Q: What does HSE06 give for a (11$\bar{2}$0)-oriented surface of InBP$_{2}$ [R3m] (9.1 Å film)?
A: The theoretical band gap is 1.14 eV.

Task: estimate the r²SCAN result for a (100)-oriented surface of IrSbS [Pca2$_{1}$] (12.1 Å film).
Answer: ionization energy 5.06 eV